Computed values

Crystal & Symmetry & Functional & Result \\
\hline
hexagonal intermetallic MgCu$_2$Zn$_9$ & P6/mmm & r2SCAN & absorption of a small sphere in water (400 to 700 nm) 8.6 μm²/μm³; absorption of a small sphere in water (700 to 1350 nm) 2.7 μm²/μm³ \\
trigonal strontium yttrium palladium phosphide SrYPd$_2$P$_2$ & P$\bar{3}$m1 & r2SCAN & interband ε2 (0.5 eV) 17; interband ε2 (0.75 eV) 15; interband ε2 (1 eV) 6.4; interband ε2 (1.25 eV) 1.1; interband ε2 (1.5 eV) 13; interband ε2 (2 eV) 15 \\
tetragonal zirconium niobium germanide ZrNbGe & I4/mmm & r2SCAN & permittivity at 633 nm (ε1) 2.4; permittivity at 633 nm (ε2) 26 \\
La4BiNSe2 & Cmcm & r²SCAN+rVV10 & reflectance (450 nm) 32 %; reflectance (550 nm) 30 %; reflectance (633 nm) 27 %; reflectance (650 nm) 27 % \\
trigonal LuNaP$_2$Se$_6$ & P$\bar{3}$1c & r²SCAN+rVV10 & electron mass (in the ab plane) 1.1 m_e; electron mass (along c) 6.0 m_e \\
La2Rh3Al & R-3m & r2SCAN & elastic constant (C11) 186 GPa; elastic constant (C12) 53.9 GPa; elastic constant (C13) 89.6 GPa; elastic constant (C33) 230 GPa; elastic constant (C44) 23.0 GPa; elastic constant (C14) 5.6 GPa \\
cubic niobium aluminum carbide Nb$_4$Al$_2$C & Fd$\bar{3}$m & r2SCAN & energy of formation -0.43 eV per atom \\
Tl2HgI2F2 & C2/m & r²SCAN+rVV10 shifted to the HSE06 gap & refractive index at long wavelengths 2.27; electronic permittivity 5.17; refractive index at 589 nm 2.42; birefringence at long wavelengths 0.214; birefringence at 589 nm 0.285; onset of direct absorption at 1 per μm 2.93 eV \\